compound	space group	system	functional	result
Ga<sub>2</sub>Al<sub>3</sub>P<sub>3</sub>Sb<sub>2</sub>	#8	substitutional Zn impurity at the Ga site (Zn<sub>Ga</sub>) (site 1 of 2), sublattice concentration 1/6	DFT (PBEsol)	substitution energy E<sub>sub</sub> 0.37 eV
Fe<sub>2</sub>AsPSe<sub>2</sub>	#4	-	hybrid DFT (HSE06)	V/N 14.8 Å³ per atom